DFT results

alpha-Al2O3 (R-3c), Os on Al's site, charge +3, spin 1, about C1 symmetry, nucleus: Os with 6 O at 1.83 to 1.96 Å, part of the defect and with the most spin
functional: DD-PBE0 on HSE06 geometries
remark: transition-metal guests' couplings missed their lab check; much of the isotropic part may be the PAW potential's error; the PAW potential made test molecules' isotropic parts too large; the orbital term is left out, and may be large; the isotropic part lacks core polarization
isotropic hyperfine interaction constant for the osmium-189 nucleus: -390 MHz

rutile SnO2 (P42/mnm), Os on Sn's site, charge +1, spin 3/2, about D2h symmetry, nucleus: Os with 6 O at 1.96 to 1.98 Å, part of the defect and with the most spin
functional: HSE06
remark: transition-metal guests' couplings missed their lab check; much of the isotropic part may be the PAW potential's error; the PAW potential made test molecules' isotropic parts too large; the orbital term is left out, and may be large; the isotropic part lacks core polarization; in a test radical the isotropic part was over 25% off the all-electron value
isotropic hyperfine interaction constant for the osmium-189 nucleus: -298 MHz